Computed values

[DFT-r2SCAN] alpha-quartz silicon(IV) oxide, Sn atom occupying a Si lattice site, q = 0 (remark: such values missed their lab check): initial-state O 1s binding-energy shift from the perfect crystal (mean over 4 atoms 1.9 Å from the defect's centre) = 0.03 eV, initial-state O 1s binding-energy shift from the perfect crystal (mean over 4 atoms 3.5 Å from the defect's centre, the lower in value of 2 sorts there) = 0.07 eV, initial-state O 1s binding-energy shift from the perfect crystal (mean over 2 atoms 3.5 Å from the defect's centre, the higher in value of 2 sorts there) = 0.11 eV, initial-state O 1s binding-energy shift from the perfect crystal (one atom 4.0 Å from the defect's centre) = -0.04 eV